Simulation summary

Compound & Space group & System & Functional & Distance from the Bi atom to its nearest neighbour, B (charge +1) [Å] & Displacement of the Bi atom from the lattice site (charge +1) [Å] & Distance from the Bi atom to its nearest neighbour, B (charge -1) [Å] & Displacement of the Bi atom from the lattice site (charge -1) [Å] \\
\hline
B$_4$C & Cm & Bi-for-C substitution ($\mathrm{Bi_{C}}$), 2a site, CN = 6 (B), d$_{avg}$ = 1.74 Å & r²SCAN & 1.96 & 0.39 & 2.02 & 0.45 \\